{"compound": "HfZr2S6", "space_group": "Immm", "method": "PBE", "cell volume per atom [A^3/atom]": 20.3}
{"compound": "TiZrPb2O6", "space_group": "Amm2", "method": "SevenNet-l3i5 (machine-learned potential)", "cell volume per atom [A^3/atom]": 14.5}